1. ScIrSi (No. 189): r²SCAN density 9.39 g/cm3, E_coh 6.46 eV/atom, DOS(EF) 0.259 per eV per atom
2. YICl (No. 11): r²SCAN+rVV10 density 4.26 g/cm3, E_coh 4.29 eV/atom
3. Li₂LaPd₂As₂ (No. 166): r²SCAN density 6.74 g/cm3, energy relative to competing phases -23 meV/atom, E_coh 4.02 eV/atom, DOS(EF) 0.21 per eV per atom
4. K₂ReOF₄ (No. 123): r²SCAN largest local moment 1.16 μB, net magnetization 0.00 T, magnetic energy difference ΔE = E_other − EFM (lowest-energy other order) -335 meV per magnetic atom